compound & symmetry & system & theory & result \\
\hline
CdAsP & I212121 & - & HSE06+D3 & theoretical electronic band gap 1.20 eV \\
Cs$_{2}$VSe$_{3}$ & Cmcm, No. 63 & - & r2SCAN+rVV10 & ΔE$_{f}$ -1.28 eV/atom \\
ZnCo$_{2}$S$_{4}$ & Fd-3m, No. 227 & neutral vacancy on the S sublattice (VS), under sulfur-rich conditions & DFT-r2SCAN & defect formation energy 2.75 eV \\
Sc$_{7}$In$_{8}$NbF$_{48}$ & R-3, No. 148 & - & DFT-r2SCAN & theoretical electronic band gap 0.86 eV \\